DFT results

Y₆Bi₃As₂Te [C2/m]
functional: r2SCAN+rVV10
second-order elastic constant C46: -9.6 GPa

Y₃PdGe₃ [C2/m]
functional: DFT (r2SCAN)
second-order elastic constant C46: 5.1 GPa